crystal, case, method, frozen-sheet ν̃_harm of the highest guest mode [cm^-1], 2nd highest harmonic wavenumber of the guest with the sheet frozen [cm^-1], "guest-only harmonic frequency, 3rd highest mode (sheet fixed, imaginary shown negative) [cm^-1]"
one H atom on free-standing monolayer 1H-MoS2 with one S vacancy in the upper face, at the transition state for passing through, r2SCAN+rVV10, 1566, 1103, -604